Relaxed structures from a DFT study of the reaction O-InMe2* + H2O2 → O-InMe(OMe)* + H2O (oxidant's insertion; following O-H* + InMe3 → O-InMe2* + CH4; the grafted In is bonded to one O and one OH of the surface) on hydroxylated bixbyite In2O3(111), with 3.4 bridging OH per nm²

They can include metastable forms and reference structures, such as a clean host or a free molecule. Learned potentials proposed many of the starting structures, and made any amorphous part.

A slab (C2H19In49O80), relaxed in r2SCAN+rVV10 with the first 49 atoms held:
150
Lattice="14.3236 0 0 -7.1618 12.4046 0 0 0 27.5" pbc="T T F"
H 4.276 0.312 6.001
H 11.913 3.546 6
H 5.291 8.563 6
H 0.086 6.326 6.257
H -1.729 9.163 6.256
H 1.632 9.319 6.257
O 4.125 0.157 6.938
O 12.12 3.493 6.937
O 5.232 8.755 6.94
O -0.043 6.332 7.211
O 1.694 9.202 7.21
O -1.659 9.272 7.21
O 3.449 5.996 7.622
O -3.696 6.416 7.621
O 0.241 12.394 7.621
O 8.838 3.029 7.812
O 5.363 3.233 7.812
O 7.277 6.14 7.812
O 10.528 0.13 7.859
O 2.008 3.218 7.858
O 8.942 9.052 7.859
In -1.904 5.331 8.169
In 3.492 8.091 8.17
In -1.595 11.385 8.169
In 3.666 1.933 8.328
In 7.031 1.986 8.265
In 10.812 2.209 8.328
In 9.084 5.096 8.264
In 5.364 5.319 8.264
In 7 8.26 8.328
In -0.003 8.269 8.389
In 1.7 5.216 8.525
In -3.497 8.32 8.525
In 1.79 11.269 8.525
In 0.347 2.245 8.673
In -5.394 10.978 8.673
In 5.04 11.583 8.672
O 1.87 0.644 8.817
O 12.826 1.298 8.816
O 6.782 10.46 8.818
O -0.257 4.351 9.133
O 3.517 10.007 9.134
O -3.268 10.448 9.133
O 5.279 0.783 9.196
O 11.002 4.181 9.196
O 5.198 7.437 9.195
O -1.653 7.294 9.305
O 1.667 7.327 9.305
O -0.021 10.185 9.306
O 7.322 2.234 10.336
O 5.443 4.943 10.331
O 8.714 5.186 10.333
O 10.544 1.831 10.543
O 3.471 2.35 10.527
O 7.45 8.207 10.521
O 1.94 4.889 10.685
O -3.899 8.279 10.697
O 1.956 11.653 10.703
O 0.299 2.03 10.837
O -5.544 11.132 10.838
O 5.263 11.647 10.842
In 12.55 1.351 11.149
In 2.044 0.866 11.169
In 5.383 1.313 11.186
In 10.493 4.024 11.202
In 5.56 7.082 11.213
In 6.894 10.181 11.166
In 0 4.149 11.306
In -3.567 10.329 11.329
In 3.577 10.331 11.315
In 7.154 4.121 11.366
In 0.266 10.486 11.439
In 8.77 1.187 11.519
In 3.807 4.231 11.466
In 1.775 6.934 11.454
In 8.902 6.978 11.456
In -2.064 7.39 11.467
O -0.293 6.258 11.768
O 1.859 9.036 11.777
O -1.583 9.539 11.806
O -1.927 3.398 11.923
O 5.199 9.049 11.966
O -3.271 12.388 11.953
O 6.856 0.064 12.075
O 10.822 5.904 12.11
O 3.753 6.437 12.127
O 5.592 3.041 12.389
O 8.882 3.264 12.39
O 6.997 6.024 12.37
O 1.613 0.972 13.309
O 12.677 0.972 13.269
O 7.257 10.466 13.266
O 0.272 3.969 13.474
O 3.308 4.092 13.466
O 9.042 7.474 13.463
O -3.844 10.175 13.511
O 3.553 10.676 13.462
O 9.075 0.757 13.624
O 1.471 7.013 13.803
O -1.908 7.589 13.764
In 2.099 9.108 13.948
O 0.373 10.294 13.891
In -0.355 6.045 13.957
In -1.733 9.674 14.011
In -1.669 3.065 14.089
In -3.753 12.351 14.098
In 7.149 0.11 14.188
In 5.375 9.479 14.152
In 7.14 12.369 14.246
In 3.483 6.084 14.329
In 10.645 6.289 14.289
In 10.966 0.178 14.422
In 7.265 6.296 14.442
In 8.743 9.298 14.427
In 1.868 2.945 14.474
In 8.956 2.956 14.473
In 5.182 3.199 14.457
O -2.002 5.049 14.778
O 3.784 8.166 14.755
O -1.84 11.706 14.765
O 7.017 2.154 14.895
O 8.935 5.045 14.887
O 5.45 5.258 14.887
O 3.644 1.85 15.033
O 10.895 2.303 14.97
O 6.926 8.297 15.035
O 5.551 11.385 15.301
O 0.014 1.961 15.386
O -5.453 11.387 15.396
O 2.163 4.811 15.681
O -4.208 8.01 15.819
H -2.937 8.7 16.161
O -2.03 9.201 16.209
H -0.154 1.946 16.336
H -2.143 11.086 16.282
H -5.338 11.461 16.35
O 3.003 11.975 16.352
H 2.259 4.827 16.638
H 9.693 7.697 16.626
H 9.778 0.336 16.791
O -2.386 10.397 16.964
H 3.899 8.827 17.244
In 4.871 11.343 17.343
H 12.381 1.619 17.512
H 5.616 8.761 17.64
C 4.678 9.272 17.862
C 12.758 0.813 18.147
H -0.472 0.825 18.163
H 4.436 9.146 18.916
H 12.415 0.99 19.166

A slab (C2H19In49O80), relaxed in r2SCAN+rVV10 with the first 49 atoms held:
150
Lattice="14.3236 0 0 -7.1618 12.4046 0 0 0 27.5" pbc="T T F"
H 4.276 0.312 6.001
H 11.913 3.546 6
H 5.291 8.563 6
H 0.086 6.326 6.257
H -1.729 9.163 6.256
H 1.632 9.319 6.257
O 4.125 0.157 6.938
O 12.12 3.493 6.937
O 5.232 8.755 6.94
O -0.043 6.332 7.211
O 1.694 9.202 7.21
O -1.659 9.272 7.21
O 3.449 5.996 7.622
O -3.696 6.416 7.621
O 0.241 12.394 7.621
O 8.838 3.029 7.812
O 5.363 3.233 7.812
O 7.277 6.14 7.812
O 10.528 0.13 7.859
O 2.008 3.218 7.858
O 8.942 9.052 7.859
In -1.904 5.331 8.169
In 3.492 8.091 8.17
In -1.595 11.385 8.169
In 3.666 1.933 8.328
In 7.031 1.986 8.265
In 10.812 2.209 8.328
In 9.084 5.096 8.264
In 5.364 5.319 8.264
In 7 8.26 8.328
In -0.003 8.269 8.389
In 1.7 5.216 8.525
In -3.497 8.32 8.525
In 1.79 11.269 8.525
In 0.347 2.245 8.673
In -5.394 10.978 8.673
In 5.04 11.583 8.672
O 1.87 0.644 8.817
O 12.826 1.298 8.816
O 6.782 10.46 8.818
O -0.257 4.351 9.133
O 3.517 10.007 9.134
O -3.268 10.448 9.133
O 5.279 0.783 9.196
O 11.002 4.181 9.196
O 5.198 7.437 9.195
O -1.653 7.294 9.305
O 1.667 7.327 9.305
O -0.021 10.185 9.306
O 7.322 2.234 10.336
O 5.443 4.943 10.331
O 8.714 5.186 10.333
O 10.544 1.831 10.544
O 3.471 2.349 10.527
O 7.45 8.207 10.521
O 1.94 4.889 10.684
O -3.899 8.279 10.697
O 1.956 11.653 10.704
O 0.299 2.03 10.837
O -5.543 11.132 10.837
O 5.262 11.647 10.843
In 2.044 0.865 11.169
In 5.384 1.313 11.186
In 12.551 1.351 11.15
In 10.494 4.024 11.202
In 5.56 7.082 11.213
In 6.894 10.181 11.166
In 0 4.149 11.305
In -3.567 10.329 11.329
In 3.577 10.331 11.316
In 7.154 4.121 11.366
In 0.266 10.486 11.439
In 8.77 1.187 11.52
In 3.808 4.231 11.465
In 1.775 6.933 11.454
In 8.902 6.978 11.456
In -2.064 7.39 11.467
O -0.292 6.259 11.768
O 1.859 9.036 11.778
O -1.583 9.539 11.806
O -1.927 3.398 11.923
O 5.198 9.049 11.966
O -3.271 12.388 11.953
O 6.857 0.064 12.076
O 10.823 5.904 12.109
O 3.753 6.436 12.126
O 5.592 3.041 12.389
O 8.882 3.264 12.389
O 6.997 6.024 12.37
O 1.613 0.971 13.308
O 12.678 0.972 13.27
O 7.258 10.465 13.265
O 0.272 3.969 13.473
O 3.307 4.09 13.465
O 9.042 7.474 13.462
O -3.844 10.175 13.512
O 3.552 10.675 13.465
O 9.076 0.756 13.625
O 1.471 7.013 13.803
O -1.908 7.59 13.764
In 2.099 9.107 13.949
O 0.373 10.293 13.892
In -0.355 6.045 13.957
In -1.733 9.675 14.011
In -1.668 3.066 14.089
In -3.753 12.351 14.098
In 7.15 0.11 14.189
In 5.377 9.479 14.151
In 7.14 12.368 14.248
In 3.483 6.081 14.329
In 10.645 6.289 14.29
In 10.967 0.179 14.424
In 7.264 6.296 14.443
In 8.743 9.297 14.427
In 1.867 2.943 14.473
In 8.956 2.957 14.473
In 5.182 3.199 14.457
O -2.002 5.051 14.778
O 3.785 8.164 14.754
O -1.839 11.707 14.765
O 7.017 2.155 14.895
O 8.935 5.045 14.888
O 5.45 5.257 14.887
O 3.644 1.85 15.033
O 10.895 2.306 14.968
O 6.926 8.297 15.033
O 5.552 11.381 15.303
O 0.016 1.962 15.384
O -5.453 11.388 15.396
O 2.165 4.81 15.68
O -4.209 8.012 15.818
H -2.933 8.703 16.162
O -2.028 9.203 16.211
H -0.151 1.947 16.335
H -2.143 11.088 16.28
H -5.338 11.462 16.35
O 3.016 12.006 16.365
H 2.254 4.832 16.637
H 9.69 7.699 16.624
H 9.811 0.381 16.796
O -2.387 10.4 16.963
H 4.183 8.754 17.064
In 4.879 11.349 17.347
H 12.43 1.623 17.562
C 4.608 9.298 17.909
H -0.4 0.79 18.097
C 12.832 0.794 18.151
H 5.566 8.849 18.168
H 3.937 9.229 18.765
H 12.558 0.948 19.194

A slab (C2H17In49O79), relaxed in r2SCAN+rVV10 with the first 49 atoms held:
147
Lattice="14.3236 0 0 -7.1618 12.4046 0 0 0 27.5" pbc="T T F"
H 4.276 0.312 6.001
H 11.913 3.546 6
H 5.291 8.563 6
H 0.086 6.326 6.257
H -1.729 9.163 6.256
H 1.632 9.319 6.257
O 4.125 0.157 6.938
O 12.12 3.493 6.937
O 5.232 8.755 6.94
O -0.043 6.332 7.211
O 1.694 9.202 7.21
O -1.659 9.272 7.21
O 3.449 5.996 7.622
O -3.696 6.416 7.621
O 0.241 12.394 7.621
O 8.838 3.029 7.812
O 5.363 3.233 7.812
O 7.277 6.14 7.812
O 10.528 0.13 7.859
O 2.008 3.218 7.858
O 8.942 9.052 7.859
In -1.904 5.331 8.169
In 3.492 8.091 8.17
In -1.595 11.385 8.169
In 3.666 1.933 8.328
In 7.031 1.986 8.265
In 10.812 2.209 8.328
In 9.084 5.096 8.264
In 5.364 5.319 8.264
In 7 8.26 8.328
In -0.003 8.269 8.389
In 1.7 5.216 8.525
In -3.497 8.32 8.525
In 1.79 11.269 8.525
In 0.347 2.245 8.673
In -5.394 10.978 8.673
In 5.04 11.583 8.672
O 1.87 0.644 8.817
O 12.826 1.298 8.816
O 6.782 10.46 8.818
O -0.257 4.351 9.133
O 3.517 10.007 9.134
O -3.268 10.448 9.133
O 5.279 0.783 9.196
O 11.002 4.181 9.196
O 5.198 7.437 9.195
O -1.653 7.294 9.305
O 1.667 7.327 9.305
O -0.021 10.185 9.306
O 7.322 2.229 10.34
O 5.442 4.942 10.331
O 8.723 5.187 10.34
O 10.538 1.834 10.546
O 3.476 2.354 10.522
O 7.449 8.204 10.523
O 1.942 4.889 10.685
O -3.9 8.275 10.693
O 1.956 11.653 10.709
O 0.299 2.03 10.835
O -5.549 11.139 10.831
O 5.26 11.645 10.84
In 12.546 1.356 11.14
In 2.054 0.871 11.163
In 5.388 1.313 11.186
In 10.502 4.034 11.213
In 5.562 7.077 11.213
In 6.895 10.179 11.166
In 0.003 4.146 11.309
In -3.578 10.334 11.312
In 3.578 10.333 11.317
In 7.155 4.121 11.365
In 0.267 10.482 11.438
In 8.767 1.184 11.534
In 3.808 4.228 11.476
In 1.781 6.929 11.453
In 8.904 6.979 11.466
In -2.06 7.388 11.46
O -0.29 6.261 11.771
O 1.863 9.034 11.777
O -1.588 9.538 11.788
O -1.923 3.399 11.933
O -3.259 12.387 11.947
O 5.192 9.046 11.964
O 6.855 0.055 12.085
O 10.835 5.919 12.133
O 3.757 6.433 12.134
O 5.592 3.042 12.389
O 8.882 3.258 12.39
O 6.994 6.019 12.375
O 12.656 0.957 13.246
O 1.642 0.978 13.286
O 7.257 10.46 13.264
O 0.282 3.974 13.474
O 3.301 4.081 13.477
O 9.026 7.469 13.468
O -3.874 10.182 13.471
O 3.554 10.674 13.48
O 9.053 0.737 13.65
O 1.486 7.002 13.804
O -1.861 7.621 13.791
In 2.102 9.093 13.945
O 0.366 10.264 13.911
In -0.341 6.038 13.957
In -1.784 9.678 13.967
In -1.648 3.063 14.109
In 5.384 9.464 14.142
In -3.739 12.342 14.105
In 7.113 0.083 14.204
In 7.156 12.388 14.197
In 3.488 6.076 14.338
In 10.654 6.335 14.331
In 10.966 0.193 14.396
In 1.856 2.927 14.499
In 8.939 2.961 14.472
In 5.174 3.198 14.457
In 7.272 6.297 14.45
In 8.756 9.292 14.455
O -1.995 5.067 14.782
O 3.786 8.168 14.778
O -1.857 11.614 14.784
O 7 2.138 14.894
O 10.885 2.319 14.947
O 8.939 5.046 14.895
O 5.453 5.256 14.896
O 3.651 1.838 15.04
O 6.922 8.298 15.049
O -0.013 1.938 15.338
O 5.577 11.374 15.282
O -5.454 11.408 15.386
O 2.164 4.804 15.692
O -4.081 8.131 15.682
H -0.327 1.681 16.26
H -5.406 11.564 16.336
O 3.189 12.23 16.479
H 2.26 4.805 16.649
H -4.185 8.008 16.63
H 10.079 0.693 16.8
In 5.084 11.612 17.285
O 13.22 1.019 17.534
H 11.739 2.496 17.534
H 5.468 9.092 18.098
C 12.535 2.085 18.171
H -1.082 2.895 18.383
C 5.113 9.966 18.644
H 4.104 9.781 19.007
H 12.095 1.778 19.129
H 5.773 10.171 19.484

A slab (C2H17In49O79), relaxed in r2SCAN+rVV10 with the first 49 atoms held:
147
Lattice="14.3236 0 0 -7.1618 12.4046 0 0 0 27.5" pbc="T T F"
H 4.276 0.312 6.001
H 11.913 3.546 6
H 5.291 8.563 6
H 0.086 6.326 6.257
H -1.729 9.163 6.256
H 1.632 9.319 6.257
O 4.125 0.157 6.938
O 12.12 3.493 6.937
O 5.232 8.755 6.94
O -0.043 6.332 7.211
O 1.694 9.202 7.21
O -1.659 9.272 7.21
O 3.449 5.996 7.622
O -3.696 6.416 7.621
O 0.241 12.394 7.621
O 8.838 3.029 7.812
O 5.363 3.233 7.812
O 7.277 6.14 7.812
O 10.528 0.13 7.859
O 2.008 3.218 7.858
O 8.942 9.052 7.859
In -1.904 5.331 8.169
In 3.492 8.091 8.17
In -1.595 11.385 8.169
In 3.666 1.933 8.328
In 7.031 1.986 8.265
In 10.812 2.209 8.328
In 9.084 5.096 8.264
In 5.364 5.319 8.264
In 7 8.26 8.328
In -0.003 8.269 8.389
In 1.7 5.216 8.525
In -3.497 8.32 8.525
In 1.79 11.269 8.525
In 0.347 2.245 8.673
In -5.394 10.978 8.673
In 5.04 11.583 8.672
O 1.87 0.644 8.817
O 12.826 1.298 8.816
O 6.782 10.46 8.818
O -0.257 4.351 9.133
O 3.517 10.007 9.134
O -3.268 10.448 9.133
O 5.279 0.783 9.196
O 11.002 4.181 9.196
O 5.198 7.437 9.195
O -1.653 7.294 9.305
O 1.667 7.327 9.305
O -0.021 10.185 9.306
O 7.324 2.227 10.34
O 5.443 4.941 10.33
O 8.723 5.186 10.34
O 10.539 1.833 10.548
O 3.477 2.354 10.521
O 7.449 8.203 10.522
O 1.942 4.889 10.685
O -3.901 8.277 10.694
O 1.956 11.654 10.71
O 0.299 2.03 10.836
O -5.548 11.14 10.83
O 5.26 11.645 10.841
In 12.547 1.356 11.144
In 2.056 0.871 11.162
In 5.39 1.312 11.186
In 10.502 4.032 11.214
In 5.563 7.075 11.212
In 6.895 10.179 11.162
In 0.002 4.146 11.309
In -3.578 10.336 11.313
In 3.576 10.336 11.317
In 7.156 4.119 11.365
In 0.266 10.483 11.439
In 8.77 1.184 11.539
In 3.808 4.228 11.474
In 1.781 6.929 11.452
In 8.904 6.978 11.465
In -2.061 7.389 11.46
O -0.29 6.262 11.769
O 1.861 9.035 11.776
O -1.589 9.541 11.789
O -1.923 3.398 11.935
O -3.257 12.388 11.948
O 5.189 9.045 11.96
O 6.858 0.057 12.089
O 10.836 5.918 12.132
O 3.757 6.433 12.132
O 5.591 3.043 12.388
O 8.882 3.255 12.391
O 6.995 6.018 12.374
O 1.644 0.979 13.284
O 12.661 0.956 13.252
O 7.261 10.453 13.255
O 0.281 3.976 13.474
O 3.3 4.08 13.475
O 9.027 7.47 13.467
O -3.875 10.186 13.474
O 3.549 10.675 13.482
O 9.057 0.732 13.659
O 1.486 7.001 13.802
O -1.861 7.623 13.788
In 2.1 9.091 13.942
O 0.366 10.264 13.916
In -0.341 6.04 13.955
In -1.786 9.68 13.969
In -1.648 3.068 14.114
In 5.385 9.455 14.131
In -3.739 12.343 14.109
In 7.114 0.084 14.208
In 7.162 12.381 14.195
In 3.488 6.075 14.336
In 10.654 6.337 14.33
In 10.974 0.192 14.403
In 7.273 6.296 14.449
In 1.856 2.926 14.494
In 8.938 2.961 14.475
In 5.173 3.198 14.456
In 8.755 9.292 14.455
O -1.994 5.073 14.781
O 3.786 8.166 14.777
O -1.857 11.615 14.786
O 6.998 2.14 14.89
O 10.886 2.328 14.941
O 8.939 5.047 14.892
O 5.452 5.255 14.893
O 3.65 1.84 15.043
O 6.921 8.295 15.047
O -0.009 1.944 15.337
O 5.582 11.35 15.266
O -5.464 11.412 15.385
O 2.166 4.805 15.69
O -4.08 8.133 15.68
H -0.241 1.658 16.268
H -5.479 11.592 16.332
O 3.313 12.356 16.532
H 2.26 4.811 16.647
H -4.182 8.013 16.629
H 10.365 0.878 16.784
In 5.147 11.529 17.281
O 13.585 0.733 17.552
H 4.963 8.993 18.123
C 4.989 9.926 18.683
C -0.491 1.276 18.832
H 0.453 1.834 18.82
H 13.04 1.97 19.142
H 4.073 10.033 19.259
H 5.845 9.923 19.355
H 13.922 0.498 19.602

A slab (C2H17In49O79), relaxed in r2SCAN+rVV10 with the first 49 atoms held:
147
Lattice="14.3236 0 0 -7.1618 12.4046 0 0 0 27.5" pbc="T T F"
H 4.276 0.312 6.001
H 11.913 3.546 6
H 5.291 8.563 6
H 0.086 6.326 6.257
H -1.729 9.163 6.256
H 1.632 9.319 6.257
O 4.125 0.157 6.938
O 12.12 3.493 6.937
O 5.232 8.755 6.94
O -0.043 6.332 7.211
O 1.694 9.202 7.21
O -1.659 9.272 7.21
O 3.449 5.996 7.622
O -3.696 6.416 7.621
O 0.241 12.394 7.621
O 8.838 3.029 7.812
O 5.363 3.233 7.812
O 7.277 6.14 7.812
O 10.528 0.13 7.859
O 2.008 3.218 7.858
O 8.942 9.052 7.859
In -1.904 5.331 8.169
In 3.492 8.091 8.17
In -1.595 11.385 8.169
In 3.666 1.933 8.328
In 7.031 1.986 8.265
In 10.812 2.209 8.328
In 9.084 5.096 8.264
In 5.364 5.319 8.264
In 7 8.26 8.328
In -0.003 8.269 8.389
In 1.7 5.216 8.525
In -3.497 8.32 8.525
In 1.79 11.269 8.525
In 0.347 2.245 8.673
In -5.394 10.978 8.673
In 5.04 11.583 8.672
O 1.87 0.644 8.817
O 12.826 1.298 8.816
O 6.782 10.46 8.818
O -0.257 4.351 9.133
O 3.517 10.007 9.134
O -3.268 10.448 9.133
O 5.279 0.783 9.196
O 11.002 4.181 9.196
O 5.198 7.437 9.195
O -1.653 7.294 9.305
O 1.667 7.327 9.305
O -0.021 10.185 9.306
O 7.324 2.226 10.34
O 5.444 4.941 10.33
O 8.723 5.186 10.34
O 10.539 1.833 10.548
O 3.477 2.354 10.521
O 7.45 8.203 10.522
O 1.942 4.889 10.685
O -3.901 8.276 10.694
O 1.955 11.653 10.709
O 0.299 2.03 10.836
O -5.548 11.139 10.83
O 5.26 11.645 10.84
In 12.547 1.356 11.144
In 2.056 0.871 11.162
In 5.39 1.312 11.186
In 10.501 4.032 11.214
In 5.563 7.075 11.212
In 6.895 10.178 11.162
In 0.002 4.146 11.309
In -3.578 10.335 11.313
In 3.576 10.336 11.318
In 7.156 4.119 11.366
In 0.265 10.483 11.438
In 8.77 1.183 11.539
In 3.808 4.228 11.474
In 1.78 6.929 11.452
In 8.905 6.978 11.466
In -2.061 7.389 11.46
O -0.29 6.262 11.77
O 1.86 9.035 11.777
O -1.589 9.54 11.789
O -1.923 3.398 11.934
O -3.257 12.388 11.947
O 5.189 9.045 11.96
O 6.858 0.056 12.089
O 10.835 5.918 12.132
O 3.757 6.433 12.132
O 5.591 3.043 12.388
O 8.881 3.254 12.391
O 6.995 6.018 12.374
O 1.644 0.978 13.284
O 12.661 0.956 13.251
O 7.26 10.454 13.256
O 0.281 3.975 13.473
O 3.3 4.081 13.475
O 9.027 7.47 13.468
O -3.875 10.185 13.474
O 3.549 10.675 13.482
O 9.057 0.731 13.66
O 1.486 7.001 13.802
O -1.862 7.623 13.789
In 2.1 9.091 13.943
O 0.366 10.263 13.919
In -0.341 6.039 13.956
In -1.786 9.679 13.969
In -1.649 3.068 14.114
In 5.385 9.456 14.131
In -3.74 12.343 14.108
In 7.113 0.083 14.208
In 7.161 12.382 14.195
In 3.487 6.075 14.335
In 10.654 6.336 14.33
In 10.974 0.192 14.404
In 1.856 2.927 14.494
In 8.937 2.961 14.475
In 5.173 3.199 14.456
In 7.272 6.297 14.45
In 8.755 9.292 14.456
O -1.994 5.073 14.781
O 3.786 8.166 14.777
O -1.858 11.615 14.786
O 6.998 2.14 14.89
O 10.885 2.328 14.941
O 8.938 5.047 14.893
O 5.451 5.256 14.894
O 3.65 1.84 15.042
O 6.921 8.296 15.048
O -0.01 1.944 15.336
O 5.581 11.353 15.267
O -5.463 11.41 15.384
O 2.163 4.803 15.691
O -4.08 8.133 15.681
H -0.245 1.66 16.268
H -5.473 11.586 16.332
O 3.312 12.351 16.534
H 2.257 4.808 16.647
H -4.182 8.014 16.629
H 10.358 0.871 16.79
In 5.15 11.534 17.282
O 13.574 0.749 17.55
H 5.087 8.991 18.123
C 5.024 9.925 18.681
C -0.475 1.28 18.828
H 0.464 1.845 18.8
H 13.059 1.964 19.165
H 4.073 9.971 19.208
H 5.842 9.977 19.397
H 13.962 0.497 19.59

A slab (C2H17In49O79), relaxed in r2SCAN+rVV10 with the first 49 atoms held:
147
Lattice="14.3236 0 0 -7.1618 12.4046 0 0 0 27.5" pbc="T T F"
H 4.276 0.312 6.001
H 11.913 3.546 6
H 5.291 8.563 6
H 0.086 6.326 6.257
H -1.729 9.163 6.256
H 1.632 9.319 6.257
O 4.125 0.157 6.938
O 12.12 3.493 6.937
O 5.232 8.755 6.94
O -0.043 6.332 7.211
O 1.694 9.202 7.21
O -1.659 9.272 7.21
O 3.449 5.996 7.622
O -3.696 6.416 7.621
O 0.241 12.394 7.621
O 8.838 3.029 7.812
O 5.363 3.233 7.812
O 7.277 6.14 7.812
O 10.528 0.13 7.859
O 2.008 3.218 7.858
O 8.942 9.052 7.859
In -1.904 5.331 8.169
In 3.492 8.091 8.17
In -1.595 11.385 8.169
In 3.666 1.933 8.328
In 7.031 1.986 8.265
In 10.812 2.209 8.328
In 9.084 5.096 8.264
In 5.364 5.319 8.264
In 7 8.26 8.328
In -0.003 8.269 8.389
In 1.7 5.216 8.525
In -3.497 8.32 8.525
In 1.79 11.269 8.525
In 0.347 2.245 8.673
In -5.394 10.978 8.673
In 5.04 11.583 8.672
O 1.87 0.644 8.817
O 12.826 1.298 8.816
O 6.782 10.46 8.818
O -0.257 4.351 9.133
O 3.517 10.007 9.134
O -3.268 10.448 9.133
O 5.279 0.783 9.196
O 11.002 4.181 9.196
O 5.198 7.437 9.195
O -1.653 7.294 9.305
O 1.667 7.327 9.305
O -0.021 10.185 9.306
O 7.324 2.228 10.339
O 5.45 4.94 10.328
O 8.723 5.186 10.339
O 10.542 1.832 10.548
O 3.472 2.351 10.525
O 7.453 8.206 10.522
O 1.941 4.889 10.684
O -3.901 8.275 10.693
O 1.957 11.652 10.708
O 0.299 2.03 10.838
O -5.552 11.139 10.835
O 5.263 11.648 10.842
In 12.549 1.352 11.147
In 2.048 0.869 11.171
In 5.385 1.31 11.187
In 10.496 4.034 11.209
In 5.566 7.081 11.214
In 6.894 10.179 11.172
In 0.002 4.149 11.304
In -3.579 10.335 11.313
In 3.582 10.33 11.315
In 7.158 4.118 11.367
In 0.267 10.48 11.438
In 8.769 1.183 11.53
In 3.813 4.231 11.462
In 1.781 6.932 11.454
In 8.904 6.978 11.464
In -2.062 7.387 11.459
O -0.292 6.26 11.77
O 1.863 9.035 11.777
O -1.591 9.538 11.788
O -1.927 3.4 11.923
O 5.198 9.047 11.964
O -3.269 12.391 11.953
O 6.851 0.052 12.082
O 10.837 5.917 12.132
O 3.758 6.431 12.12
O 5.596 3.039 12.388
O 8.885 3.258 12.393
O 6.996 6.017 12.372
O 1.622 0.972 13.309
O 12.677 0.972 13.269
O 7.247 10.463 13.277
O 0.272 3.966 13.471
O 3.312 4.086 13.462
O 9.029 7.467 13.465
O -3.878 10.181 13.472
O 3.567 10.678 13.467
O 9.053 0.741 13.641
O 1.484 7.004 13.799
O -1.861 7.62 13.792
In 2.104 9.104 13.948
O 0.365 10.266 13.901
In -0.339 6.04 13.957
In -1.786 9.676 13.967
In -1.673 3.075 14.087
In -3.742 12.336 14.112
In 7.116 0.077 14.199
In 5.381 9.478 14.159
In 7.147 12.37 14.234
In 3.492 6.078 14.326
In 10.653 6.338 14.331
In 10.957 0.182 14.408
In 7.274 6.293 14.448
In 1.875 2.937 14.465
In 8.945 2.953 14.477
In 5.186 3.196 14.455
In 8.754 9.286 14.458
O 3.791 8.16 14.735
O -1.996 5.067 14.777
O -1.857 11.611 14.783
O 7.006 2.13 14.899
O 8.943 5.04 14.887
O 5.455 5.252 14.887
O 3.655 1.841 15.028
O 10.894 2.301 14.961
O 6.921 8.293 15.033
O 5.563 11.403 15.331
O 0.02 1.963 15.382
O -5.453 11.399 15.399
O 2.164 4.801 15.679
O -4.083 8.129 15.683
H -0.139 1.963 16.333
H -5.397 11.503 16.355
O 3.048 11.965 16.368
H 2.278 4.805 16.634
H -4.2 8 16.629
H 9.679 0.246 16.787
H 5.283 8.396 17.122
H 3.591 8.802 17.445
In 4.976 11.698 17.352
H 12.417 1.987 17.561
C 4.595 8.77 17.891
C 12.769 1.173 18.198
H -0.47 1.218 18.319
O 4.999 10.014 18.42
H 4.574 8.038 18.708
H 12.325 1.291 19.186
